Compound, System, Method, Remark, "Segregation energy at the most stable site, relative to a substitutional site in bulk NiAl (negative = favorable segregation) [eV]"
Sn substituting for Al at the Σ5 (310)[001] symmetric tilt grain boundary in NiAl with the CsCl structure, solute concentration at the boundary of 1 atom/0.78 nm², PBEsol, not checked against measurements, -0.81